Computed values

| compound | space group | system | functional | average nearest-neighbor distance ⟨d_NN⟩ [Å] | distance between the top and bottom atomic planes of the slab [Å] | shortest interatomic distance [Å] |
|---|---|---|---|---|---|---|
| Cu2TeSe3 | Cc | (010) surface, 11.4 Å film | r2SCAN meta-GGA | 2.397 | 10.36 | 2.330 |
| CsAgTeS3(001) surface | P21/c | 4.1 Å film | DFT (PBEsol) | 2.485 | 5.451 | 2.130 |
| Hf2NiAg3(110) surface | P4mm | 9.7 Å film | DFT (PBEsol) | 2.690 | 7.362 | 2.508 |
| Ga3N2P | P3m1 | (11-20) surface, 6.8 Å film | r2SCAN meta-GGA | 1.961 | 6.362 | 1.850 |
| YScPd4Sn2(11-20) surface | R-3m | 9.3 Å film | r2SCAN meta-GGA | 2.754 | 7.474 | 2.671 |
| ScRhPtSn | I-4m2 | (100) surface, 6.3 Å film | r2SCAN meta-GGA | 2.703 | 4.747 | 2.612 |
| Mg5YAg6(001) surface | P2/m | 21.3 Å film | r2SCAN meta-GGA | 2.855 | 19.16 | 2.766 |
| Y6BS5(100) surface | C2/m | 9.4 Å film | r2SCAN meta-GGA | 2.629 | 9.028 | 2.484 |